Computed values

Ra2LaBiO6 (space group R-3) by r²SCAN → distance to the next valence band 0.00 eV
AgIn₄GaSe₈ (space group P4̄2m, tetragonal) by r2SCAN+rVV10 → distance to the next valence band 0.00 eV
La₃CdAlS₇ (space group P6₃, hexagonal) by r²SCAN → distance to the next valence band 0.00 eV
Li₂Ba₂AsP (space group P6̄m2, hexagonal) by r2SCAN+rVV10 → distance to the next valence band 0.00 eV
LiCa₂AtO₆ (space group R3̄, rhombohedral) by r²SCAN → distance to the next valence band 0.05 eV
CaAg2MgF6 (space group P21/c) by r²SCAN → distance to the next valence band 0.00 eV
CaBi2S2F4 (space group I4/mmm) by r²SCAN → distance to the next valence band 0.57 eV
Cd4SiS6 (space group Cc) by r²SCAN → distance to the next valence band 0.00 eV
CuAu-ordered CuInS₂ by r²SCAN → distance to the next valence band 0.00 eV
Cs₃AsCl₆ (space group P2₁/c, monoclinic) by r2SCAN+rVV10 → distance to the next valence band 0.00 eV
CsCN₇ (space group P2₁2₁2₁, orthorhombic) by r²SCAN → distance to the next valence band 0.00 eV
C₁₄H₉BrOS (space group P2₁, monoclinic) by r2SCAN+rVV10 → distance to the next valence band 0.00 eV
CsMgI₃ (space group P6₃/mmc, hexagonal) by r2SCAN+rVV10 → distance to the next valence band 0.19 eV
K2BeO2 (space group P21/c) by r²SCAN → distance to the next valence band 0.00 eV
Cs₃Pr₂ScSe₆ (space group C2/m, monoclinic) by r2SCAN+rVV10 → distance to the next valence band 0.00 eV
Na₇O₂I₃ (space group I4/mmm, tetragonal) by r²SCAN → distance to the next valence band 0.00 eV
LaGeO₃Cl (space group C2/m, monoclinic) by r²SCAN → distance to the next valence band 0.02 eV
Cs₂TeO₂F₄ (space group C2/m, monoclinic) by r²SCAN → distance to the next valence band 0.00 eV
FrHg₃F₇ (space group C2/m, monoclinic) by r²SCAN → distance to the next valence band 0.29 eV
C7H6BrNO (space group P212121) by r2SCAN+rVV10 → distance to the next valence band 0.00 eV
HgGa2SeS3 (space group P1) by r²SCAN → distance to the next valence band 0.02 eV
GaCl₃ (space group C2/m, monoclinic) by r2SCAN+rVV10 → distance to the next valence band 0.00 eV
CaY₂O₄ (space group Fd3̄m, cubic) by r²SCAN → distance to the next valence band 0.00 eV
Na₂MoO₂F₄ (space group P2₁/c, monoclinic) by r²SCAN → distance to the next valence band 0.00 eV